Computed values

At the HSE06 on r2SCAN geometries level, an O atom (bonded to 1 In and 2 Ga; 2.95 Å from the defect) at interstitial H (charge -1; as H on metal; nearest metals Ga at 1.6 Å, Zn at 2.1 Å, Ga at 3.2 Å, Zn at 3.4 Å and In at 3.7 Å) in low-density amorphous structure of InGaZnO4 at 4.75 grams per cubic centimetre (remark: such values missed their lab check; a learned potential made the glass; usually not the lowest form at this charge) shows a C_Q(¹⁷O) of 5.02 MHz.